With Eliashberg theory (on r2SCAN's linear response, with PBEsol's spin-orbit correction), we obtain for orthorhombic ThTaC2 in Pnma a Sommerfeld coefficient γ (r2SCAN, SOC-corrected where applicable) of 4.58 mJ/(mol K²), an anisotropic Eliashberg T_c (r2SCAN, with any spin-orbit correction) of 2.0 K, an electron-phonon interaction constant λ of 0.50, an isotropic Migdal–Eliashberg critical temperature of 2.0 K, a clean-limit London penetration depth (r2SCAN, with any spin-orbit correction) of 88 nm and a ξ_clean (r²SCAN, incl. spin-orbit coupling correction, if any) of 168 nm. Calculations on quaternary Heusler MnCoNiSn with DFT (r2SCAN) yield a shear elastic modulus of 78 GPa and a tensile modulus of 201 GPa. Calculations on tetragonal Zr4CoAg in P4/mmm with r2SCAN, from the Fermi surface yield a direction-averaged plasma frequency of 3.18 eV. Calculations on monoclinic Gd2HgO4 in C2/m with DFT (r2SCAN) yield a cell volume per atom of 15.5 Å³/atom.